Simulation summary

formula, symmetry, case, method, remark, result
LiVTe₂, P6₃/mmc, under biaxial strain of +2% in the (0001) plane, DFT (r2SCAN), -, volume 22 Å³/atom
Ba₆SSe₃Te₂, C2/m, -, DFT-PBEsol, -, transverse speed of sound in a polycrystal 2.042 km/s; elastic Debye temperature 203.3 K
Ba₃SrCaO₅, Cm, -, DFT-PBEsol, -, formation energy -2.7 eV/atom
Al₄GaN₅, Immm, under biaxial strain of -3.6% in the (001) plane, PET-OMAD-S+D3(BJ) (machine-learned potential), -, volume 8 Å³/atom
HfNbW2N4, P3m1, -, r²SCAN+rVV10, -, volume 11 Å³/atom
SrCaPd₂Zn, Imm2, -, AM05, -, formation energy -0.6 eV/atom
W₂Ru₃Ag₃, Amm2, -, PET-OMAD-S (machine-learned potential), without LO-TO splitting, highest zone-center phonon 231 cm-1
Sc₂In₂YN₅, R3m, -, PET-OMAD-S+D3(BJ) (machine-learned potential), -, formation energy -1.2 eV/atom
Ga₂BP₃, P3m1, under biaxial strain of -0.75% in the (0001) plane, WC+SOC, -, theoretical band gap 0.7 eV
Na₂LiOCl, P4/mmm, -, HSE12s, -, theoretical smallest direct gap 4.836 eV
MgY₂Cu, P4mm, using the MgY₂Ag cell parameters, vdW-DF, -, density of states within about 0.2 eV of the Fermi level 1.266 states/eV per atom; mean Fermi velocity 2.677 10⁵ m/s; largest spin moment on one atom 0.000 μB
In₂GaAl₃P₆, P31m, -, hybrid DFT (HSE06), -, theoretical band gap 2.3 eV
Li₂In₂Se₃Te, C2, -, DFT-PBEsol, -, transverse speed of sound in a polycrystal 1.655 km/s; elastic Debye temperature 183.2 K
Cu₂HgSiSe₄, I-42m, -, DFT (r2SCAN), without LO-TO splitting, highest zone-center phonon 406 cm-1
AlAsSiSe, P3m1, -, MACE-MPA-0+D3(BJ) (machine-learned potential), -, shear modulus (Hill average) 20.83 GPa; Young's modulus (Hill average) 52.17 GPa; elastic constant C11 117.2 GPa; elastic constant C12 37.07 GPa; elastic constant C13 10.86 GPa; elastic constant C33 32.97 GPa
FeSi, Pm-3m, +2% biaxial strain in the (001) plane, DFT (LDA), -, volume 10 Å³/atom
BaSrAl₄S₄Se₄, C222, -, hybrid DFT (HSE06), -, theoretical band gap 4.4 eV
Ba₄N₂HI, R-3m, +0.75% [0001] uniaxial strain, DFT-PBEsol, -, lowest optical phonon at the zone centre (negative if imaginary) 21.01 cm⁻¹
IrIn₆, P4/mmm, -, hybrid DFT (HSE06), -, lowest optical phonon at the zone centre (negative if imaginary) 30.83 cm⁻¹
HfCo₃B, Pm-3m, -, DFT-PBEsol, -, density of states within about 0.2 eV of the Fermi level 0.299 states/eV per atom; shear modulus (Hill average) 114.7 GPa; Young's modulus (Hill average) 296.4 GPa; elastic constant C11 465.5 GPa; elastic constant C12 124.2 GPa; elastic constant C44 87.45 GPa
InGaTe2, I4/mcm, -1.5% uniaxial strain along [100], DFT-PBEsol, -, volume 28 Å³/atom
MgLaCuP₂, P3m1, under biaxial strain of -1.6% in the (11-20) plane, DFT (r2SCAN), -, static dielectric constant 19
perovskite lanthanum indate, -, -0.75% [100] uniaxial strain, DFT (r2SCAN), -, theoretical smallest direct gap 3.510 eV
SnGe₄Si, Imm2, under 1.5 GPa, DFT-PBEsol, -, lowest optical phonon at the zone centre (negative if imaginary) 54.43 cm⁻¹
Zn₅SSe₂Te₂, R3m, -, DFT-PBEsol, -, volume 19 Å³/atom
Cs2PtSTe, Imm2, -, PET-OMat-S+D3(BJ) (machine-learned potential), -, volume 33 Å³/atom
Ga4Al2AsSb5, P3m1, -, SevenNet-0 (machine-learned potential), -, volume 29 Å³/atom
Ta₃Ni, Pm-3n, -, MACE-MPA-0 (machine-learned potential), -, bulk modulus 173 GPa
copper, -, "+2% [001] uniaxial strain, lateral dimensions fixed", DFT-PBEsol, -, "resistivity times mean free path, ρλ (in the basal plane) 6.612 10⁻¹⁶ Ω m²; resistivity times mean free path, ρλ (along c) 6.564 10⁻¹⁶ Ω m²; energy relative to the unstrained cell 2.759 meV/atom; uniaxial stress, positive in tension 3.876 GPa"
CdAlInSeTe3, P1, -, MS0, -, formation energy -0.5 eV/atom
IrPt₃, Pmmm, -, DFT (r2SCAN), -, formation energy 0.1 eV/atom
In₂Al₅As₆Sb, R3m, -, DFT (r2SCAN), -, lattice constant a 4.138 Å; lattice constant c 71.46 Å; density 4.399 g/cm³; mean distance to the nearest neighbour 2.504 Å; shortest distance from Sb to its first shell of neighbours 2.641 Å; longest distance from Sb to its first shell of neighbours 2.704 Å